1. cubic boron nitride, defect pair of magnesium substituting for boron and magnesium substituting for boron (Mg_{B}–Mg_{B}), charge -1, spin 1/2, about C2v symmetry, nucleus: B with 4 N at 1.46 to 1.60 Å, 1.46 Å from the atom with the most spin, mean of 2 alike: DD-PBE0 on HSE06 geometries ¹¹B isotropic HFCC -19.1 MHz, dipolar hyperfine coupling T of ¹¹B (A∥ = a_iso + 2T) 2.25 MHz, spin density integrated over the atom's Voronoi cell -0.007 electrons
2. MgO in Fm-3m, B on Mg's site next to F on O's site, charge -1, spin 1/2, about Cs symmetry, nucleus: B with 1 O at 1.41 Å and 3 Mg at 2.25 to 2.50 Å, part of the defect and with the most spin: DD-PBE0 on HSE06 geometries ¹¹B isotropic HFCC 232 MHz, dipolar hyperfine coupling T of ¹¹B (A∥ = a_iso + 2T) 43.1 MHz, CQ(¹¹B) 4.19 MHz, spin density integrated over the atom's Voronoi cell 0.647 electrons
3. 4H-silicon carbide, defect pair of chlorine substituting for carbon and boron substituting for silicon (Cl_{C}–B_{Si}), 4H polytype, charge -1, spin 1/2, on the hexagonal site of C and the quasi-cubic site of Si, about C1 symmetry, nucleus: B with 3 C at 1.65 Å, part of the defect, 3.91 Å from the atom with the most spin: r²SCAN on HSE06 geometries (remark: in a test radical the isotropic part was over 25% off the all-electron value) ¹¹B isotropic HFCC 1.82 MHz, dipolar hyperfine coupling T of ¹¹B (A∥ = a_iso + 2T) 0.37 MHz